Computed values

the Nb_Si defect 2.1 Å beneath the Sc-terminated (010) surface of ScSi (axes c < a < b, Nb relaxes off the site) was studied in rev-vdW-DF2 (remark: a host atom moved far off its site), where its vertical offset of Nb above the highest atoms of the clean substrate equals -1.39 Å, its off-center displacement of Nb equals 1.02 Å, its d$_{min}$(Nb–Si) equals 2.58 Å, its d$_{min}$(Nb–Sc) equals 2.71 Å, its Bader charge on Nb equals -0.64 e and its maximal displacement magnitude among host atoms equals 1.39 Å.